{"compound": "Zr2TiPdSi4", "space_group": "Pm", "method": "PET-OMat-S (machine-learned potential)", "shear modulus (Hill average) [GPa]": 50.54, "Young's modulus (Hill average) [GPa]": 134.9, "Poisson's ratio (Hill average)": 0.335, "longitudinal speed of sound in a polycrystal [km/s]": 5.971, "transverse speed of sound in a polycrystal [km/s]": 2.976, "elastic Debye temperature [K]": 391.8}